Q: What does HSE06 on r2SCAN geometries give for cubic ZnS (F-43m) with Ga on 6.25% of the Zn sites (1.6×10²¹ cm⁻³) (periodic array of neutral dopants, at the undoped r2SCAN lattice, no spin-orbit coupling) (remark: not checked against measurements)?
A: The theoretical centroid of the majority-spin Ga s-derived in-gap level, measured from the valence band maximum is 2.87 eV, the theoretical E_min − E_VBM of the majority-spin Ga s in-gap band is 2.77 eV, the theoretical highest energy of the majority-spin Ga s-like gap state above the top of the valence band is 2.90 eV, the filling of the majority-spin Ga s level in the gap is 100 % and the fraction of the majority-spin Ga s in-gap state localized on Ga is 40 %.